First-principles data

Mg₁₄CdZnO₁₆ (Pmmm) was studied in HSE06 hybrid DFT, where its electronic dielectric constant equals 3.18, its refractive index (RI) equals 1.78, its Δn equals 0.014, its reflectivity below the band gap equals 0.079 and its electronic polarizability αe equals 31.0 Å³ per formula unit.
Within r2SCAN meta-GGA, CePdP (P6₃/mmc) is found to have a net spin moment of 0.34 μ_B/atom.